Simulation summary

One H2O molecule in amorphous La2Si2O7 was studied in transition-state theory on r²SCAN+rVV10 (remark: not checked against measurements; a learned potential made the glass; for the intact gas, which may also react with the glass; uncertain by an order of magnitude or more; a real film may be far more permeable; in some cells what the saddle joins is unconfirmed, or the barrier is only a lower bound for its path, or a lower path may be missing), where its log10 of the permeability in mol/(m s Pa) (dilute gas, 200 °C, median over 5 cells) equals -24.7, its log10 of the permeability in mol/(m s Pa) (dilute gas, 400 °C, median over 5 cells) equals -22.3 and its log10 of the permeability in mol/(m s Pa) (dilute gas, 900 °C, median over 5 cells) equals -19.7.
Within transition-state theory on r²SCAN on r²SCAN+rVV10 geometries, one Kr atom in amorphous MgAl2O4 network (remark: not checked against measurements; a learned potential made the glass; uncertain by an order of magnitude or more; a real film may be far more permeable; in some cells a lower path may be missing, or the top is approximate, as no saddle converged) is found to have a log10 of the permeability in mol/(m s Pa) (dilute gas, 25 °C, median over 5 cells) of -116.8, a log10 of the permeability in mol/(m s Pa) (dilute gas, 200 °C, median over 5 cells) of -79.0 and a log10 of the permeability in mol/(m s Pa) (dilute gas, 400 °C, median over 5 cells) of -59.8.
One H2 molecule in amorphous LaAlO3 was studied in transition-state theory on PBE0-D3(BJ) on r²SCAN+rVV10 geometries (remark: not checked against measurements; a learned potential made the glass; for the intact gas, which may also react with the glass; uncertain by an order of magnitude or more; a real film may be far more permeable; in some cells the gas reacts beyond the saddle, or a lower path may be missing), where its log10 of the permeability in mol/(m s Pa) (dilute gas, 25 °C, median over 5 cells) equals -36.3, its log10 of the permeability in mol/(m s Pa) (dilute gas, 200 °C, median over 5 cells) equals -28.0 and its log10 of the permeability in mol/(m s Pa) (dilute gas, 400 °C, median over 5 cells) equals -23.8.